SiClOCH3 adsorbed on Si-terminated NbSi2(10-12) was studied in rev-vdW-DF2 (remark: this method missed its lab check), where its formation energy (against CH4(g), H2O(g), SiH4(g), HCl(g) and H2(g)) equals -1.37 eV.

A Zn atom (bonded to 4 O at 1.85 to 2.05 Å) in amorphous InGaZnO4 of low density (4.75 g/cm³) (defect-free, quenched sample 6) was studied in LAK on r²SCAN geometries (remark: such values missed their lab check; a learned potential made the glass; the sign means little, as η is near 1), where its quadrupole coupling C_Q of ⁶⁷Zn equals -32.3 MHz.

CHNC(CH3)NC adsorbed on Ir(111) was studied in r²SCAN+rVV10//rev-vdW-DF2 (remark: the same calculation in rev-vdW-DF2 missed its lab check), where its formation energy (against CH4(g), NH3(g) and H2(g)) equals 4.85 eV.

Within optB88-vdW//rev-vdW-DF2, the reaction SiO* → O* + Si* on Mo/Si-terminated tetragonal MoSi2(110) (remark: not checked against measurements) is found to have a reaction energy (each species adsorbed separately) of -0.44 eV.

Within PBEsol, HfO2 (polar orthorhombic Pca2₁) doped with Y on 12.5% of the cation sublattice and charge-balanced by vacancies on 3.12% of O sites (unstressed, a single quasi-random Hf28Y4O62 supercell, uniform P reversal in which polar and spacer layers trade places) (remark: the same calculation in r2SCAN+rVV10 missed its lab check; real films switch at far lower fields) is found to have an intrinsic coercive field from the path's steepest slope (forward) of 8.7 MV/cm and an intrinsic coercive field from the path's steepest slope (backward) of 2.8 MV/cm.

Within transition-state theory on r²SCAN+rVV10, the reaction Ru(tmm)(CO)3 → Ru(tmm)(CO)2* + CO* (Ru(tmm)(CO)3 = tricarbonyl(trimethylenemethane)ruthenium) at a full inhibitor layer of 1,3-dimethylimidazol-2-ylidene (bound by IMe → C5H7N2* + ½ H2; 3.8 per nm²) on bare Ru(0001) (1.57 nm² cell, gas at 10 Pa) (remark: not checked against measurements; from a constrained structure, not a true saddle; the final products' energy is unknown; with estimated vibrations) is found to have a log10 of the net rate per site in s⁻¹, ignoring competing reactions (150 °C) of -43.4, a log10 of the net rate per site in s⁻¹, ignoring competing reactions (250 °C) of -35.4 and a log10 of the net rate per site in s⁻¹, ignoring competing reactions (350 °C) of -29.8.

Te on O's site in monoclinic ZrO2 in P21/c (on the O site with 4 Zr neighbours at a mean 2.21 Å, net spin 1 μB at charge +5 and 0 μB at charge +4, in a metastable form at charge +5) was studied in HSE06 (remark: it has rearranged away from the named sites; one charge is never the lowest (negative U); an unsure charge correction; the host also self-traps holes; such barriers missed their lab check, and real ones can be far lower), where its classical capture barrier from the configuration-coordinate curves (hole capture at charge +4) equals 0.00 eV and its Marcus capture barrier (hole capture at charge +4) equals 0.00 eV.

Within HSE06 ΔSCF on r²SCAN+rVV10 geometries, a C atom (in C4H11O2Si; bonded to 2 H, C and Si) of the adsorbed product of the step O-Si(nPr)(OMe)2* + H2O → O-Si(nPr)(OH)(OMe)* + MeOH (earlier: Si(nPr)(OMe)3 binds at O-H and loses OMe as MeOH) on low-cristobalite SiO2 (101) facet terminated by single silanols at 4.9/nm² (surface concentration Γ = 0.61 nm⁻²) (remark: its lab check passed, but had no case like this; the product may have lower forms) is found to have a core-level C 1s binding energy (from the vacuum level of the adsorbate-free surface, calibrated to one measured line) of 290.06 eV.

Within r2SCAN, an undercoordinated Si site (three C neighbors, one dangling bond) to which H has been added near the boundary between SiO2 and 4H-SiC(1-100) (interface 1, 0.3 Å inside the 4H-SiC) (remark: one site in one model; a lower structure may be missing; the same calculation in HSE06 missed its lab check) is found to have a passivation reaction energy (negative if exothermic) exchanging atoms with H2 molecules (Fermi level at mid-gap of 4H-SiC) of -1.56 eV.

Within HSE06, amorphous indium zinc oxide (In:Zn = 1:1 in atomic ratio) with interstitial fluorine (at a site where it rests at charge -1 as a fluoride ion, with F bonded to Zn at 2.15 Å, In at 2.17 Å, Zn at 2.29 Å, Zn at 2.42 Å, Fermi level at the conduction band minimum, against ½F2) (remark: a learned potential made the glass; not checked against measurements; one site in one model) is found to have a formation energy (charge -1) of -2.69 eV.

Within PBEsol on HSE06 geometries, substitutional silver in Si (silicon) (charge -1, spin 1, about C3v symmetry, nucleus: Si with 4 Si at 2.36 Å, 5.94 Å from the atom with the most spin, mean of 6 alike) (remark: the ground state is unsure; the isotropic part lacks core polarization) is found to have an isotropic ²⁹Si hyperfine coupling a of -13.2 MHz and an axial ²⁹Si hyperfine coupling b (A∥ = a + 2b) of -2.07 MHz.

An O atom (bonded to 1 In and 3 Zn; 3.50 Å from the defect) at an O vacancy holding two H (charge 0; as two H on metals; the missing O was bonded to 1 In, 1 Ga and 2 Zn; nearest metals Zn at 2.0 Å, Zn at 2.0 Å, Ga at 2.5 Å, In at 2.8 Å and Zn at 3.1 Å) in amorphous In-Ga-Zn oxide (In:Ga:Zn = 2:1:2) was studied in r2SCAN (remark: such values missed their lab check; a learned potential made the glass; includes a lasting rearrangement of the glass), where its quadrupole coupling C_Q of ¹⁷O equals 1.63 MHz and its field-gradient asymmetry η equals 0.85.